DFT results

We ran DFT (PBEsol) on the (100) surface of ordered In₀.₆Al₀.₄As₀.₂Sb₀.₈ (space group C2, no. 5) (5.0 Å thick film) and found that its E_vac − E_CBM is 3.90 eV.

When the (112̄0) surface of Ga₅NP₃As (space group R3m, no. 160) (7.5 Å thick film) is calculated with r²SCAN+D3(BJ), the E_vac − E_CBM is 4.00 eV.

We ran TM on the (11-20) surface of MgHgTe2 (space group P3m1) (6.9 Å film) and found that its E_vac − E_CBM is 3.55 eV.

We ran r2SCAN meta-GGA on the (100) surface of RbHS (space group Cmcm, no. 63) (4.9 Å thick film) and found that its E_vac − E_CBM is 1.03 eV.